monoclinic hafnia (space group P2<sub>1</sub>/c), P-for-O substitution, 4e site, 3 Hf + 1 O neighbors, mean distance 2.19 Å; G₀W₀@r2SCAN + r2SCAN relaxation energies (remark: the host's gap may be too narrow; not converged with the cell's size; not checked against measurements); transition level above valence band (+3/+1): 2.98 eV; transition level above valence band (+1/-1): 3.62 eV
B-tantala, Si-for-O substitution, occupying 4e with 2 Ta neighbours at an average 1.91 Å; r2SCAN with HSE06 band edges (remark: a lower state may be missing; an unsure finite-size correction; the host's gap is unsure); transition level above valence band (+6/+4): 3.71 eV; transition level below conduction band (+6/+4): 1.03 eV
tungstenite (tungsten disulfide) (space group P6<sub>3</sub>/mmc), Li-for-W substitution; G₀W₀@r2SCAN + r2SCAN+rVV10 relaxation energies (remark: a charge may not be stable; an unsure finite-size correction; a doubtful quasiparticle; not converged with the cell's size; not checked against measurements); transition level above valence band (-2/-3): 1.72 eV
ZnInGaO4 (space group R3m), Rh on Ga's site; DFT-HSE06 (remark: less sure for a partly filled d or f shell; a charge may not be stable; the host's gap may be too narrow); transition level above valence band (+2/+1): 0.15 eV; transition level below conduction band (+2/+1): 2.88 eV
α-aluminum oxide (space group R-3c), complex of a Cl-for-O substitution and an O self-interstitial, lowest formation energy configuration for each q; DFT-HSE06 (remark: not checked against measurements); transition level above valence band (+1/-1): 3.82 eV; pressure coefficient of the transition level's height above the valence band (+1/-1): 0 meV/GPa; pressure coefficient of the transition level's depth below the conduction band (+1/-1): 51 meV/GPa
beta-gallium(III) oxide (space group C2/m), W-for-Ga substitution, Ga sublattice position coordinated by 6 O atoms, mean separation 2.00 Å, total spin magnetization 1 μB (charge state +2), 2 μB (charge state +1); DFT-HSE06; transition level above valence band (+2/+1): 2.99 eV; transition level below conduction band (+2/+1): 1.22 eV
diamond cubic silicon, C-vacancy complex, N↑ − N↓ equivalent to 1 μB at q = +1 and 0 μB at q = 0; DD-r2SCAN (remark: the spin is unsure; may be a broken-symmetry spin state); transition level above valence band (+1/0): 0.19 eV; transition level below conduction band (+1/0): 0.96 eV
zircon-type hafnium silicate, complex of a B-for-Si substitution and interstitial H, lowest formation energy configuration for each q; DFT-r2SCAN (remark: one charge would lose its carrier to a band; not checked against measurements); transition level above valence band (+1/0): -0.06 eV; pressure coefficient of the transition level's height above the valence band (+1/0): 11 meV/GPa; pressure coefficient of the transition level's depth below the conduction band (+1/0): 14 meV/GPa
3C-silicon carbide (space group F-43m), complex of an O-for-C substitution and interstitial H, lowest formation energy configuration for each q; DD-r2SCAN (remark: the pair may not be bound; not checked against measurements); transition level above valence band (+3/+1): 0.50 eV; pressure coefficient of the transition level's height above the valence band (+3/+1): 8 meV/GPa; pressure coefficient of the transition level's depth below the conduction band (+3/+1): -10 meV/GPa
bixbyite indium(III) oxide, interstitial Ag; r2SCAN with HSE06 band edges + a hydrogenic model with r2SCAN's band mass (remark: a lower state may be missing; less sure for a partly filled d or f shell; the host's gap may be too narrow); transition level above valence band (+1/0): 2.58 eV; transition level below conduction band (+1/0): 0.03 eV
nitrogen-on-oxygen substitutional defect in amorphous indium-gallium-zinc oxide (In:Ga:Zn molar ratio of 10:1:1), O site originally coordinated by two Ga at 1.84 and 1.86 Å and one Zn at 1.94 Å; DFT-r2SCAN (remark: a learned potential made the glass; not checked against measurements, and a related check on crystals missed; one site in one model; includes a lasting rearrangement of the glass); transition level above valence band (+1/-1): 1.26 eV
O<sub>2</sub>_S in free-standing monolayer 1T-HfS<sub>2</sub>; r2SCAN+rVV10 + SOC (remark: the same atoms are lower as another defect; such values missed their lab check); transition level above valence band (+2/0): -0.42 eV; transition level below conduction band (+2/0): 1.99 eV; transition level relative to the vacuum level (+2/0): -7.07 eV
HZO (space group P-1), N-for-O substitution, at the 2i position of the ordered alloy, a site surrounded by 1 Hf, 2 Zr and 1 O atoms at 2.20 Å on average; DD-RSH-CAM (remark: an unsure finite-size correction; this method missed its lab check); transition level above valence band (+5/+4): 1.43 eV; transition level below conduction band (+5/+4): 5.08 eV
β-silicon nitride (space group P6<sub>3</sub>/m), Re-for-Si substitution, N↑ − N↓ equivalent to 1 μB at q = +2 and 2 μB at q = +1; DFT-r2SCAN (remark: this method missed its lab check); transition level above valence band (+2/+1): 0.34 eV; transition level below conduction band (+2/+1): 4.64 eV
Mo-substitutional Rh in freestanding ML 2H-MoSe<sub>2</sub>; dielectric-dependent range-separated hybrid r2SCAN (remark: a charge is only barely stable; such values missed their lab check); transition level above valence band (+2/+1): 0.08 eV; transition level below conduction band (+2/+1): 2.35 eV; transition level relative to the vacuum level (+2/+1): -5.90 eV
free-standing hexagonal BN monolayer with one B atom replaced by Ti; r2SCAN+rVV10 + SOC (remark: the electrons may not be bound; such values missed their lab check); transition level above valence band (0/-1): 4.58 eV; transition level relative to the vacuum level (0/-1): -1.46 eV
wurtzite AlN (space group P63mc), C on N's site next to O on N's site, in its lowest form at each charge; DFT-r2SCAN (remark: the pair may not be bound; one charge would lose its carrier to a band; not checked against measurements); transition level above valence band (+2/+1): -0.22 eV; pressure coefficient of the transition level's height above the valence band (+2/+1): -8 meV/GPa; pressure coefficient of the transition level's depth below the conduction band (+2/+1): 50 meV/GPa
In3AlAs4 (space group P-43m), interstitial Cr, an ordered alloy; r2SCAN+rVV10 with HSE06 band edges (remark: a lower state may be missing; spin-orbit coupling matters here, and is left out; less sure for a partly filled d or f shell; a charge may not be stable); transition level above valence band (+2/+1): 0.13 eV; transition level below conduction band (+2/+1): 0.91 eV
Ta_Mo–V_Te complex in free-standing monolayer 2H-MoTe<sub>2</sub>; rev-vdW-DF2 (remark: such values missed their lab check); transition level above valence band (+1/0): -0.21 eV; transition level below conduction band (+1/0): 1.32 eV; transition level relative to the vacuum level (+1/0): -5.29 eV; transition level above valence band (0/-1): 0.36 eV; transition level below conduction band (0/-1): 0.75 eV; transition level relative to the vacuum level (0/-1): -4.72 eV
zinc-blende gallium arsenide (space group F-43m), interstitial F; r2SCAN with HSE06 band edges (remark: a lower state may be missing; spin-orbit coupling matters here, and is left out; a charge may not be stable); transition level above valence band (+1/-1): 0.10 eV; transition level below conduction band (+1/-1): 1.26 eV
zinc-blende gallium phosphide (space group F-43m), Au-for-Ga substitution, N↑ − N↓ equivalent to 3 μB at q = +1 and 2 μB at q = 0; DD-r2SCAN (remark: the spin is unsure); transition level above valence band (+1/0): 0.13 eV; transition level below conduction band (+1/0): 2.23 eV
diamond-cubic germanium (space group Fd-3m), complex of a substitutional C atom and interstitial F, lowest formation energy configuration for each q; DFT-r2SCAN; transition level above valence band (+1/-1): 0.05 eV; pressure coefficient of the transition level's height above the valence band (+1/-1): -31 meV/GPa; pressure coefficient of the transition level's depth below the conduction band (+1/-1): 78 meV/GPa
C_i (intralayer) in free-standing monolayer 2H-WSe<sub>2</sub>; rev-vdW-DF2 (remark: the same atoms are lower as another defect; such values missed their lab check); transition level above valence band (+1/0): -0.22 eV; transition level below conduction band (+1/0): 1.82 eV; transition level relative to the vacuum level (+1/0): -5.54 eV
S-substitutional Al in freestanding ML 2H-MoS<sub>2</sub>; r2SCAN+rVV10 + SOC (remark: such values missed their lab check); transition level above valence band (-1/-2): 2.30 eV; transition level below conduction band (-1/-2): -0.57 eV; transition level relative to the vacuum level (-1/-2): -3.83 eV
freestanding InSe monolayer with one Se atom replaced by CO; r2SCAN+rVV10 + SOC (remark: such values missed their lab check); transition level above valence band (+2/+1): -0.40 eV; transition level below conduction band (+2/+1): 2.45 eV; transition level relative to the vacuum level (+2/+1): -6.64 eV